Simulation summary

According to DFT-PBE, In2AlGaMg2O8 (No. 6) (+3% [001] uniaxial strain, lateral dimensions fixed) has an average electron effective mass of 0.26 m0.
At the DFT-PBEsol level, Ba3ZrTi2O9 (No. 25) shows an average electron effective mass of 0.71 m0.
According to DFT-r2SCAN, zirconium tetrachloride (No. 13) (uniaxially strained by -3% along [010]) has an average electron effective mass of 3.06 m0.
At the DFT-PBEsol level, calcite-type zinc carbonate ((10-10)-plane biaxial strain: -3%) shows an average electron effective mass of 0.70 m0.
At the DFT-PBEsol level, Ga2Al3P4As (R3m) shows an average electron effective mass of 0.33 m0.
According to PBEsol+D3, CuAu-ordered GaAlAs2 (P-4m2) has an average electron effective mass of 0.06 m0.
According to DFT-PBEsol, α-Sr3P2O8 (uniaxially strained by -1% along [11-20]) has an average electron effective mass of 0.44 m0.
According to DFT-PBE, silver plumbite (No. 15) ((001)-plane biaxial strain: +3%) has an average electron effective mass of 0.70 m0.